DFT results

We ran DFT-r2SCAN on Ni2PtSi4 in R-3m, rhombohedral and found that its ε1 at 633 nm is -1.1 and its imaginary part of the dielectric function at 633 nm is 14. We ran r2SCAN+rVV10 on Gd6FeBi2 in P-62m, hexagonal and found that its ε1 at 633 nm is 5.7 and its imaginary part of the dielectric function at 633 nm is 13. When PdIn5 in Pmma is calculated with DFT-r2SCAN, the ε1 at 633 nm is -30 and the imaginary part of the dielectric function at 633 nm is 26. We ran DFT-r2SCAN on Sc3MgRh4 in R-3m, rhombohedral and found that its ε1 at 633 nm is -6.3 and its imaginary part of the dielectric function at 633 nm is 12. When Pd2PtAg5 in Pbam is calculated with DFT-r2SCAN, the ε1 at 633 nm is -7.0 and the imaginary part of the dielectric function at 633 nm is 14. When La3Al9Ge2 in Immm is calculated with DFT-r2SCAN, the ε1 at 633 nm is -9.6 and the imaginary part of the dielectric function at 633 nm is 27. When ScHf3Ni4 in Pm, monoclinic is calculated with DFT-r2SCAN, the ε1 at 633 nm is 0.58 and the imaginary part of the dielectric function at 633 nm is 22. We ran DFT-r2SCAN on Au2InBi in Pm, monoclinic and found that its ε1 at 633 nm is -25 and its imaginary part of the dielectric function at 633 nm is 24.